Calculated properties

Crystal	Space group	Functional	Hyperbolic window width [eV]	Average imaginary part of the interband relative permittivity (800–2500 nm)
Ta2Rh9Cu	P4/mmm, tetragonal	r2SCAN	0.00	62
TaNb4Al	C2/m, monoclinic	r2SCAN	0.00	58
Sc4Pt2In	P63/mmc, hexagonal	r2SCAN	0.00	44
AuGeSi	Amm2	r2SCAN	0.44	4.4
Dy3Zn11	Immm, orthorhombic	r2SCAN	0.00	40
La2ScAu3Al4	P-4m2	r2SCAN	0.00	33
CoNi2AgN	P4/mmm, tetragonal	r2SCAN	0.00	27
Mg8Pt6Sb	R-3, rhombohedral	r2SCAN	0.00	43
Th6As2P3S	C2/m, monoclinic	r²SCAN+rVV10	0.00	19
Ca3MgZn4	P4/mmm, tetragonal	r2SCAN	0.00	23
Ca2Al3Si4	Cmc21	r2SCAN	0.00	51
AgIn5Ga2	Cmcm, orthorhombic	r2SCAN	0.00	82
AmZn5	P6/mmm	r2SCAN	0.00	44
SrCaMg2Si2	P-3m1	r2SCAN	0.00	3.4
Zr3NiRhCuAl3	P-6, hexagonal	r2SCAN	0.31	35
Ni5CuZn4	P4/mmm	r2SCAN	0.00	33
Zr4ZnSnC2	P-6m2	r2SCAN	0.00	34
SrMgPdGa	R3m, rhombohedral	r2SCAN	0.00	29
YIrSbO	P4/nmm, tetragonal	r2SCAN	0.43	5.0
Ca3AgGa2	Cmmm, orthorhombic	r2SCAN	0.00	20
SrLa2Ag2	Cmcm, orthorhombic	r2SCAN	0.00	40
CuAl	Cm	r2SCAN	0.00	49
SrIrSi3	I4mm	r2SCAN	0.00	44
BaAgZn2	Cmcm, orthorhombic	r2SCAN	0.00	35
MgRh2In2	Imma, orthorhombic	r2SCAN	0.00	23
La3Ni2Rh7	R-3m, rhombohedral	r2SCAN	0.00	58
Mg2PtZn	I-4m2, tetragonal	r2SCAN	0.00	18
Y2Pd3AuGa4	P-4m2, tetragonal	r2SCAN	0.00	37
Zr2Nb	C2/m, monoclinic	r2SCAN	0.00	60
Ti5NbSn2	I4/mmm	r2SCAN	0.00	42
YPt5	P6/mmm	r2SCAN	0.00	46
Y3Mg3RhCuAl	P-6	r2SCAN	0.00	43